Simulation summary

DFT (r2SCAN) run on Co6InN3 (Pmm2, #25) (remark: the magnetic order is undecided) finished: net magnetization = 1.05 μB per atom
DFT (r2SCAN) run on MnFe2Ir (P4/mmm, #123) finished: ρ = 11.60 g cm⁻³, atomization energy per atom = 5.11 eV/atom, electronic DOS g(EF) = 0.469 per eV per atom
DFT (r2SCAN) run on Y4AgGa3 (P21/m) finished: ρ = 5.78 g cm⁻³, energy above the lowest-energy combination of other phases = 34 meV per atom, atomization energy per atom = 4.10 eV/atom, electronic DOS g(EF) = 0.64 per eV per atom
DFT (r2SCAN) run on Ca2PbSnTeSe3 (Pmmm, #47) finished: volume per atom = 29.0 Å³ per atom
r²SCAN+U+rVV10 run on MnRhO2(SeO3) (P21/c) finished: volume per atom = 11.3 Å³ per atom
DFT (r2SCAN) run on Tl4TiO4 (P2_1/m, #11) finished: formation energy = -1.59 eV/atom
hybrid DFT (HSE06) run on NiAs-type MnO (P63/mmc) finished: net magnetization = 0.00 μB per atom
r²SCAN+U+rVV10 run on Cu3Fe3Sc5CrO15 (P31m, #157) finished: net magnetization = 0.00 μB per atom
DFT (r2SCAN) run on Hf2MnCo (P4/mmm) finished: volume per atom = 15.6 Å³ per atom
DFT (r2SCAN) run on Fe2GaGe (I4/mmm, #139) finished: volume per atom = 13.1 Å³ per atom
DFT (r2SCAN) run on PrTb2ScFe8Si4C4 (C2/c, #15) finished: bulk modulus K = 140 GPa
DFT (r2SCAN) run on Zr9C (R3m, #160) finished: ρ = 6.36 g cm⁻³, energy above the lowest-energy combination of other phases = 25 meV per atom, atomization energy per atom = 6.08 eV/atom, electronic DOS g(EF) = 0.67 per eV per atom
DFT (r2SCAN) run on manganese orthosilicate (Mn2SiO4) (R-3, #148), (10-11) slab finished: surface energy γ = 1.22 J m-2
DFT (r2SCAN) run on Ag2CrSi (P4/nmm, #129) (remark: the magnetic order is undecided) finished: maximum local magnetic moment = 2.22 μB, magnetic polarization J = 0.04 T, abs(P(EF)) = 0.00 %, FM stabilisation energy against the most favourable competing order = 0.0 meV per magnetic atom
HSE06+D3 run on NbSeO4 (Pnma, #62) finished: formation energy = -1.80 eV/atom
HSE06 under pressure (with r²SCAN+U's cells and pressures) run on SmCuZnAs2 (P3m1, #156) (remark: 4f levels left out) finished: volume deformation potential aV of the smallest direct HSE06 gap = -1.25 eV
r²SCAN+U run on Fr4MnCl6 (R-3c, #167) finished: volume per atom = 37.9 Å³ per atom
r²SCAN+rVV10 run on Nb2S5 (P21/m) finished: net magnetization = 0.00 μB per atom
r²SCAN+U+rVV10 run on CoSn2O6 (P-3m1, #164) finished: formation energy = -1.35 eV/atom
DFT (r2SCAN) run on Co2Ni (P-3m1, #164) finished: net magnetization = 1.54 μB per atom
r²SCAN+rVV10 run on (20-1) Zn2SnSb2 surface (C2/m, #12) finished: work function Φ = 4.72 eV
DFT (r2SCAN) run on Au5BO4 (P-1, #2) finished: formation energy = -0.63 eV/atom
DFT (r2SCAN) run on Co3O2F4 (P2_1, #4) finished: maximum altermagnetic splitting ΔE_max = 0.27 eV, average altermagnetic spin splitting = 0.028 eV, energy gain of the most stable altermagnetic configuration over the lowest non-altermagnetic one = 0.0 meV per magnetic atom
DFT (r2SCAN) run on W3O5 (P2_1/c, #14) finished: ρ = 10.39 g cm⁻³, energy above the lowest-energy combination of other phases = 100 meV per atom, atomization energy per atom = 6.63 eV/atom, electronic DOS g(EF) = 0.07 per eV per atom